Simulation summary

Task: estimate the DFT-PBEsol result for substitutional Hf in hexagonal close-packed Ti (1 in 36).
Answer: density of states within about 0.4 eV of the Fermi energy 1.304 states/eV per atom

Q: What does optB88-vdW give for TaWMoRu (F-43m)?
A: The density of states within about 0.4 eV of the Fermi energy is 0.757 states/eV per atom.